{"formula": "Sb4SSe3Te2", "sg": "Cm", "case": "neutral Se vacancy (site 3 of 3), 30-atom cell", "xc": "HSE06+D3", "average outward displacement of the defect's nearest neighbors [Å]": -0.134, "maximum host-atom displacement [Å]": 0.504}
{"formula": "CaLa9Y2", "sg": "P4/mmm", "case": "neutral La vacancy (site 4 of 4), 24-atom cell", "xc": "r2SCAN meta-GGA", "average outward displacement of the defect's nearest neighbors [Å]": -0.073, "maximum host-atom displacement [Å]": 0.655}
{"formula": "InGa3As2Sb2", "sg": "Pmm2", "case": "neutral Sb vacancy (next to 2 Ga and 2 In), 32-atom cell", "xc": "r2SCAN meta-GGA", "average outward displacement of the defect's nearest neighbors [Å]": -0.269, "maximum host-atom displacement [Å]": 0.639}
{"formula": "Ga4PAs2Sb", "sg": "Pm", "case": "neutral Sb vacancy, 32-atom cell", "xc": "r2SCAN meta-GGA", "average outward displacement of the defect's nearest neighbors [Å]": -0.276, "maximum host-atom displacement [Å]": 0.653}
{"formula": "MgInBi", "sg": "#62", "case": "neutral In on the Bi site, simulation box of 24 atoms", "xc": "r2SCAN meta-GGA", "average outward displacement of the defect's nearest neighbors [Å]": -0.125, "maximum host-atom displacement [Å]": 0.288}
{"formula": "HfTi7N4", "sg": "Imm2", "case": "neutral N vacancy (site 3 of 3), 36-atom cell", "xc": "r2SCAN meta-GGA", "average outward displacement of the defect's nearest neighbors [Å]": 0.029, "maximum host-atom displacement [Å]": 0.076}
{"formula": "GaAl2P3", "sg": "#186", "case": "neutral vacancy on the P sublattice (next to 4 Al), simulation box of 36 atoms", "xc": "r2SCAN meta-GGA", "average outward displacement of the defect's nearest neighbors [Å]": -0.214, "maximum host-atom displacement [Å]": 0.332}
{"formula": "La2Ir3AgGa4", "sg": "#115", "case": "neutral La on the Ga site (site 2 of 3), simulation box of 30 atoms", "xc": "r2SCAN meta-GGA", "average outward displacement of the defect's nearest neighbors [Å]": 0.175, "maximum host-atom displacement [Å]": 0.312}
{"formula": "Ba3CaF8", "sg": "#139", "case": "neutral Ca on the Ba site (site 1 of 2), simulation box of 24 atoms", "xc": "r2SCAN meta-GGA", "average outward displacement of the defect's nearest neighbors [Å]": -0.177, "maximum host-atom displacement [Å]": 0.186}
{"formula": "Hf3PdNiSi3", "sg": "#38", "case": "neutral Si on the Pd site, simulation box of 48 atoms", "xc": "r2SCAN meta-GGA", "average outward displacement of the defect's nearest neighbors [Å]": -0.010, "maximum host-atom displacement [Å]": 0.171}
{"formula": "Hf4C2SiGe", "sg": "#187", "case": "neutral vacancy on the Hf sublattice (site 2 of 2), simulation box of 32 atoms", "xc": "r2SCAN meta-GGA", "average outward displacement of the defect's nearest neighbors [Å]": 0.117, "maximum host-atom displacement [Å]": 0.118}
{"formula": "MgCdZn2O4", "sg": "#111", "case": "neutral vacancy on the Cd sublattice, simulation box of 32 atoms", "xc": "r2SCAN meta-GGA", "average outward displacement of the defect's nearest neighbors [Å]": 0.044, "maximum host-atom displacement [Å]": 0.064}
{"formula": "Ca4Au5In", "sg": "P4/mmm", "case": "neutral In vacancy, 40-atom cell", "xc": "r2SCAN meta-GGA", "average outward displacement of the defect's nearest neighbors [Å]": -0.018, "maximum host-atom displacement [Å]": 0.200}
{"formula": "Hf5TiN6", "sg": "#10", "case": "neutral Ti on the Hf site (site 3 of 3), simulation box of 24 atoms", "xc": "r2SCAN meta-GGA", "average outward displacement of the defect's nearest neighbors [Å]": -0.018, "maximum host-atom displacement [Å]": 0.031}
{"formula": "TiRuGe", "sg": "Pnma", "case": "neutral Ge-on-Ti antisite, 24-atom cell", "xc": "r2SCAN meta-GGA", "average outward displacement of the defect's nearest neighbors [Å]": -0.011, "maximum host-atom displacement [Å]": 0.266}
{"formula": "Y4RuIr2", "sg": "#166", "case": "neutral Y on the Ir site, simulation box of 28 atoms", "xc": "r2SCAN meta-GGA", "average outward displacement of the defect's nearest neighbors [Å]": 0.218, "maximum host-atom displacement [Å]": 0.439}